Hf substituting for Nb in amorphous NbN, mean over sites by RPBE on r2SCAN geometries (remark: not checked against measurements; a learned potential made the glass; sites were chosen for an easy hop of the host's atom) => binding energy of the solute–V_Nb pair at neighbouring sites (positive = bound) 0.04 eV, Em (hop into adjacent Nb vacancy) 1.15 eV, Ea(vacancy hop) − Ea(Nb self-hop), from barrier difference minus vacancy binding -0.33 eV